Simulation summary

Q: What does r2SCAN give for MgPd5In4 (space group P4/mmm)?
A: The unscreened Drude plasma frequency ħω_p is 7.33 eV, the lowest bare plasma energy over all polarisations is 6.63 eV, the lowest-energy plasmon is 11.61 eV, the Q_LSP (−ε′/ε″) at 633 nm is 1.2, the solar absorptance α_s (opaque) is 28 % and the visible light transmission (VLT) through a 10 nm film is 52 %.

Q: What does r2SCAN give for Au3In2Ge (space group Cmc21)?
A: The unscreened Drude plasma frequency ħω_p is 6.23 eV, the lowest bare plasma energy over all polarisations is 5.66 eV, the lowest-energy plasmon is 10.40 eV, the Q_LSP (−ε′/ε″) at 633 nm is 1.4, the solar absorptance α_s (opaque) is 18 % and the visible light transmission (VLT) through a 10 nm film is 18 %.

Task: estimate the r2SCAN result for La2Pd3Zn4Al (space group P-4m2).
Answer: unscreened Drude plasma frequency ħω_p 4.30 eV, lowest bare plasma energy over all polarisations 2.94 eV, lowest-energy plasmon 12.35 eV, Q_LSP (−ε′/ε″) at 633 nm 0.73, solar absorptance α_s (opaque) 33 % and visible light transmission (VLT) through a 10 nm film 33 %

Task: estimate the r2SCAN result for PdPtZn3 (space group Cmcm).
Answer: unscreened Drude plasma frequency ħω_p 6.87 eV, lowest bare plasma energy over all polarisations 5.61 eV, Q_LSP (−ε′/ε″) at 633 nm 0.72, solar absorptance α_s (opaque) 29 %, visible light transmission (VLT) through a 10 nm film 33 % and hyperbolic window width 0.00 eV

Q: What does r2SCAN give for LaNiZn2Ga (space group Imm2)?
A: The unscreened Drude plasma frequency ħω_p is 4.67 eV, the lowest bare plasma energy over all polarisations is 3.56 eV, the lowest-energy plasmon is 13.11 eV, the Q_LSP (−ε′/ε″) at 633 nm is 0.35, the solar absorptance α_s (opaque) is 35 % and the visible light transmission (VLT) through a 10 nm film is 30 %.

Q: What does r2SCAN give for ordered Cu2In0.5Al0.5 (space group F-43m)?
A: The unscreened Drude plasma frequency ħω_p is 6.28 eV, the lowest-energy plasmon is 13.92 eV, the Q_LSP (−ε′/ε″) at 633 nm is 0.74, the solar absorptance α_s (opaque) is 30 %, the visible light transmission (VLT) through a 10 nm film is 16 % and the average interband dielectric loss factor ε″ over the 800–2500 nm band is 31.

Q: What does r2SCAN give for triiron aluminide (space group P63/mmc)?
A: The unscreened Drude plasma frequency ħω_p is 4.72 eV, the lowest bare plasma energy over all polarisations is 3.89 eV, the lowest-energy plasmon is 18.22 eV, the Q_LSP (−ε′/ε″) at 633 nm is 0.20, the solar absorptance α_s (opaque) is 38 % and the visible light transmission (VLT) through a 10 nm film is 21 %.

Task: estimate the r2SCAN result for Ho5Au2Sb (space group I4/mcm).
Answer: unscreened Drude plasma frequency ħω_p 2.29 eV, lowest bare plasma energy over all polarisations 2.08 eV, lowest-energy plasmon 13.68 eV, Q_LSP (−ε′/ε″) at 633 nm 0.26, solar absorptance α_s (opaque) 46 % and visible light transmission (VLT) through a 10 nm film 37 %

Q: What does r2SCAN give for Ti4MoCo5 (space group P4/mmm)?
A: The unscreened Drude plasma frequency ħω_p is 3.79 eV, the lowest bare plasma energy over all polarisations is 2.97 eV, the lowest-energy plasmon is 16.06 eV, the solar absorptance α_s (opaque) is 47 %, the visible light transmission (VLT) through a 10 nm film is 19 % and the hyperbolic window width is 0.00 eV.

Task: estimate the r2SCAN result for BaCu2As2 (space group I4/mmm).
Answer: unscreened Drude plasma frequency ħω_p 4.32 eV, lowest bare plasma energy over all polarisations 3.37 eV, lowest-energy plasmon 1.62 eV, energy width of the transparent range above the plasmon 0.00 eV, solar absorptance α_s (opaque) 49 % and visible light transmission (VLT) through a 10 nm film 62 %

Q: What does r2SCAN give for Ca2PtAu (space group P21/m)?
A: The unscreened Drude plasma frequency ħω_p is 4.36 eV, the lowest bare plasma energy over all polarisations is 3.47 eV, the lowest-energy plasmon is 1.27 eV, the energy width of the transparent range above the plasmon is 0.00 eV, the solar absorptance α_s (opaque) is 50 % and the visible light transmission (VLT) through a 10 nm film is 31 %.

Q: What does r2SCAN give for Mg3NbPt4 (space group P4/mmm)?
A: The unscreened Drude plasma frequency ħω_p is 5.74 eV, the lowest bare plasma energy over all polarisations is 5.50 eV, the lowest-energy plasmon is 16.67 eV, the Q_LSP (−ε′/ε″) at 633 nm is 0.48, the solar absorptance α_s (opaque) is 33 % and the visible light transmission (VLT) through a 10 nm film is 25 %.